Computed values

Compound & System & Method & Remark & Result \\
\hline
amorphous Si$_3$N$_4$ surface with 4.3 NH$_2$ nm⁻² and 4.3 NH nm⁻² & reaction N-H* + RuCp2 → N-Ru(C5H5)* + CpH (RuCp2 = bis(cyclopentadienyl)ruthenium), simulation cell cross-section 1.16 nm² & HSE06-D3(BJ)//r²SCAN+rVV10 & not checked against measurements; its edge-sharing tetrahedra may be unusually reactive; one patch of a glass that a learned potential made; the slab has a lower form & ΔE, separated reactants → adsorbed products 1.11 eV; net reaction energy with reactants and products at infinite separation 1.93 eV; energy required to desorb the gaseous product 0.82 eV \\
the reaction cyclo[CH2CH2CH2CH2CH2CH2]* → cyclo[CH2CH2CH2CH2CH2CH]* + H* on Ru(10-11) & - & RPBE//rev-vdW-DF2 & not checked against measurements & reaction energy at infinite separation of the adsorbed species 0.28 eV \\
dissociation of adsorbed CCO into adsorbed C2 and O on Mo(110) & - & r²SCAN+rVV10//rev-vdW-DF2 & not checked against measurements & reaction energy at infinite separation of the adsorbed species -2.36 eV \\
CH$_2$OH* → HCHO* + H* on the Si-terminated tetragonal MoSi$_2$(112) surface & - & optB88-vdW//rev-vdW-DF2 & not checked against measurements & reaction energy at infinite separation of the adsorbed species -0.69 eV \\
Pt(111) bearing 0.9 terrace Cl per nm² & etch step *Pt + *Cl → PtCl(g) (the Pt is an adatom, and takes Cl from the terrace), 1.07 nm^2 surface supercell & RPBE//r²SCAN+rVV10 & not checked against measurements; its electronic state is in doubt & E$_{rxn}$ to the adsorbed product state -0.58 eV; E(adsorbed product, lowest form found) − E(reactant state) -1.12 eV \\
hydroxylated m-HfO$_2$($\bar{1}$11), OH_t = 2.3 nm⁻² and OH_br = 2.3 nm⁻² (t = terminal, br = bridging) & reaction O-H* + O-Hf(C5H5)(NMe2)2* → (O)2Hf(C5H5)(NMe2)* + HNMe2 (later ligand exchange; following O-H* + HfCp(NMe2)3 → O-Hf(C5H5)(NMe2)2* + HNMe2; the grafted Hf is bonded to two O of the surface), periodic surface cell, 1.31 nm² & RPBE//r²SCAN+rVV10 & not checked against measurements & reaction energy with products at infinite separation -0.44 eV; reaction energy ΔE before by-product desorption, products adsorbed -0.18 eV; energy of desorption of the gaseous product -0.27 eV \\
amorphous SiO2 with 4.1 OH per nm² & reaction [C7H18NO2Si]* + Ru(tmm)(CO)3 → [C7H18NO2Si]Ru(tmm)(CO)2* + CO (Ru(tmm)(CO)3 = tricarbonyl(trimethylenemethane)ruthenium) at a full inhibitor layer of (3-aminopropyl)triethoxysilane (bound by APTES + H* → SiC7H18NO2* + C2H6O; 1.4 per nm²), less one molecule per cell,, 1.45 nm² cell & rev-vdW-DF2//r²SCAN+rVV10 & not checked against measurements; one patch of a glass that a learned potential made; the slab has a lower form & ΔE, separated reactants → adsorbed products 0.56 eV; net reaction energy with reactants and products at infinite separation 0.79 eV \\
clean (110) facet of W & reaction Ru(tmm)(CO)3 → C7H5O3Ru* + H* (by C-H scission; Ru(tmm)(CO)3 = tricarbonyl(trimethylenemethane)ruthenium) at a full inhibitor layer of butylphosphonic acid (bound by BuPO3H2 → PC4H10O3* + ½ H2; 5.4 per nm²), less one molecule per cell,, simulation cell cross-section 1.48 nm² & optB88-vdW//r²SCAN+rVV10 & not checked against measurements; the reference layer relaxed to a lower form & ΔE, separated reactants → adsorbed products 1.26 eV \\
reaction Ti(CH3CH(CH3)O)2(NH)* → Ti(CH3CH(CH3)O)2* + NH* on N/Ti-terminated TiN(100) & - & optB88-vdW//rev-vdW-DF2 & this method puts whole depositions too far uphill & reaction energy at infinite separation of the adsorbed species 1.69 eV \\
the reaction CH3N(CH3)CHCN(CH3)CH3* → CH3N(CH2)CHCN(CH3)CH3* + H* on Co(0001) & - & rev-vdW-DF2 & not checked against measurements & reaction energy at infinite separation of the adsorbed species -0.14 eV \\
clean (111) facet of Rh & reaction aniline → NHPh* + H* (by N-H scission), simulation cell cross-section 0.99 nm² & optB88-vdW//r²SCAN+rVV10 & not checked against measurements; its electronic state is in doubt; r2SCAN+rVV10's magnetism here may be an artefact & energy change from isolated reactants to adsorbed products, surface annealed -2.24 eV \\
otherwise H-passivated Si(001) 2×1 strained −1.5% in plane & reaction Cl* + H* → HCl(g) (recombinative desorption) at the two atoms of one dimer (Si-Cl and Si-H), periodic surface cell, 2.29 nm² & RPBE//r²SCAN+rVV10 & not checked against measurements & reaction energy with products at infinite separation 2.48 eV; reaction energy ΔE before by-product desorption, products adsorbed 2.52 eV; energy of desorption of the gaseous product -0.05 eV \\